Calculated properties

Compound, Space group, Case, Method, Remark, Result
α-Ga2O3, R-3c, Se on O's site, r2SCAN meta-GGA, -, "nearest-neighbour Se–O distance, charge state +6 1.71 Å; displacement of Se from the lattice site in charge state +6 1.25 Å; nearest-neighbour Se–O distance, charge state +5 1.71 Å; displacement of Se from the lattice site in charge state +5 1.34 Å; nearest-neighbour Se–O distance, charge state +4 1.77 Å; displacement of Se from the lattice site in charge state +4 1.32 Å"
SiCl2I on (010)-oriented NiSi with a mixed Ni/Si terminating layer (crystal axes chosen so that b < a < c), -, -, optB88-vdW//rev-vdW-DF2, the same calculation in rev-vdW-DF2 missed its lab check, "energy of formation from HCl(g), SiH4(g), HI(g) and H2(g) -3.72 eV"
ferroelectric NbLiO3, R3c, "platinum-for-niobium substitution, dopant-favourable growth limit, (Δμ_Pt, Δμ_Nb) = (-0.03, -7.72) eV with respect to the elements", r2SCAN with HSE06 band edges, not checked against measurements, ΔE_f(q = -2) with the Fermi energy at the VBM 7.87 eV; ΔE_f(q = -3) with the Fermi energy at the VBM 11.99 eV; formation energy (E_F = E_g/2) 1.37 eV
the gas-phase protolysis W(OH)Br4 + H2O → W(OH)2Br3 + HBr, -, -, transition-state theory with Eckart tunneling on r2SCAN-D4//ωB97X-D3(BJ), the same calculation in ωB97M-V missed its lab check on rates; strong spin-orbit coupling is left out, common logarithm of the high-pressure limiting rate coefficient in cm³ molecule⁻¹ s⁻¹ at 100 °C -13.7; common logarithm of the high-pressure limiting rate coefficient in cm³ molecule⁻¹ s⁻¹ at 200 °C -13.7; common logarithm of the high-pressure limiting rate coefficient in cm³ molecule⁻¹ s⁻¹ at 300 °C -13.7; common logarithm of the high-pressure limiting rate coefficient in cm³ molecule⁻¹ s⁻¹ at 400 °C -13.6
[Sn(C2H4NO2)(OH)5]²⁻ in aqueous solution, -, "octahedral, singlet, ligand bound by 1 amine N; ligand, in any protonation state: glycinate", ωB97M-V/SMD//B3LYP-D4 with no outer waters, -, partial charge on Sn from IAO population analysis 1.90 e; q_IAO(gly) -0.72 e; IAO charge per coordinated OH group (avg.) -0.64 e; highest IAO charge on any H atom 0.376 e
H-Ge(111) surface with each top Ge atom singly terminated, -, "etch step (*Ge)GeH3 + *Ge-H → *Ge + *Ge + GeH4(g) (GeH4 leaving, with a neighbour's H; once the site has reacted with 2 H2), computational cell spanning 1.25 nm² in the surface plane", r2SCAN+rVV10, "its k-points omit Γ, so the gap may be too wide; may include the relief of strain in an etched pit", "vacuum-aligned highest occupied level of the product slab, free of gaseous products -4.78 eV; E_LUMO of the reacted slab (E_vac = 0, any gas product removed) -4.38 eV"
(111)-oriented rock-salt MgO/ZnO superlattice, -, "cation planes per layer: 3/1, cell: stress-free, space group: R-3m, axes: pseudocubic a ≤ b ≤ c, T: 0 K, single domain, constant strain", DFT-LDA, "not checked against measurements; r2SCAN+rVV10 misses the rise in permittivity seen in real (Be,Mg)O films", smallest principal component of the static permittivity tensor 11.2; median eigenvalue of the static permittivity tensor ε_s 12.6; largest principal zero-frequency dielectric constant 12.6
amorphous In-Ga-Zn-O (In:Ga:Zn = 2:1:2), -, "O atom (bonded to 2 In and 2 Zn; 2.80 Å from the defect) at an O vacancy (charge +2; the missing O was bonded to 2 In, 1 Ga and 1 Zn; nearest metals Ga at 2.1 Å, Zn at 2.4 Å, In at 2.4 Å, In at 2.7 Å and Ga at 3.0 Å)", r2SCAN meta-GGA, such values missed their lab check; a learned potential made the glass; includes a lasting rearrangement of the glass, C_Q(¹⁷O) -2.21 MHz; quadrupolar asymmetry 0.55